Simulation summary

compound, symmetry, case, functional, "nearest-neighbour distance dNN of Cr (neighbour: Se), charge -3 [Å]", "off-center distance of the Cr dopant, charge state -3 [Å]"
cristobalite-like GeSe2, I-42d, Cr on Ge's site, r2SCAN+rVV10, 2.45, 0.53